{"compound": "B2 YIr", "space_group": "Pm-3m", "method": "TPSS", "density of states within about 0.2 eV of the Fermi energy [states/eV per atom]": 0.518, "average band velocity magnitude at EF [10⁵ m/s]": 4.667}